First-principles data

Ni2MnGa [Fm-3m] by PBEsol → G 44 GPa, Young's modulus (Y) 122 GPa
Y2TeO6 [P212121, No. 19] by r2SCAN → density 5.61 g/cm³, signed distance to the hull of all other phases (positive above) -120 meV per atom, E_coh per atom 5.85 eV/atom
Co3Ge [Pm-3m, No. 221] by r2SCAN → average volume per atom 12 Å³ per atom
Ga3GeSe3 [R3m, No. 160] by r2SCAN+rVV10 → average volume per atom 24 Å³ per atom
cesium tetrachloromercurate (Cs2HgCl4) [Pnma, No. 62], (001) surface by r2SCAN+rVV10 → γ_surf 0.2 J m-2
Ru2PtZn2Ga4 [I4/mmm, No. 139] by r2SCAN → average volume per atom 14 Å³ per atom
Cu2Nb2Se3S [P212121, No. 19] by HSE06 → computed band gap 0.3 eV
LiIn2Al2As3Te2 [I-4m2, No. 119] by r2SCAN+rVV10 → density 4.67 g/cm³, signed distance to the hull of all other phases (positive above) 35 meV per atom, E_coh per atom 3.44 eV/atom